{"compound": "GaAlB2N4", "space_group": "Pm", "system": "-1.5% biaxial strain in the (010) plane", "method": "LAK", "average volume per atom [Å³ per atom]": 8.2}
{"compound": "lithium copper bismuth sulfide LiCu₂BiS₄", "space_group": "I4̄2m, no. 121", "system": "under biaxial strain of +1.5% in the (001) plane", "method": "r2SCAN+SOC", "average volume per atom [Å³ per atom]": 21.1}
{"compound": "InAl2GaAsBi3", "space_group": "Pm", "system": "at 2 GPa", "method": "r²SCAN", "average volume per atom [Å³ per atom]": 29.9}
{"compound": "titanium niobium nitride Ti₃NbN₂", "space_group": "Imm2, no. 44", "method": "GGA-PBEsol", "average volume per atom [Å³ per atom]": 12.6}
{"compound": "ZnMoN2", "space_group": "P63mc", "method": "HSE", "average volume per atom [Å³ per atom]": 10.4}
{"compound": "Ti3MoCo2", "space_group": "Fmm2", "method": "PET-OMat-S (machine-learned potential)", "average volume per atom [Å³ per atom]": 14.3}
{"compound": "In2GaAlSb2P2", "space_group": "P1", "method": "GGA-PBEsol", "average volume per atom [Å³ per atom]": 26.7}
{"compound": "Ba-Ni-Pt compound Ba₈Ni₃Pt", "space_group": "R3̄m, no. 166", "method": "r²SCAN", "average volume per atom [Å³ per atom]": 44.0}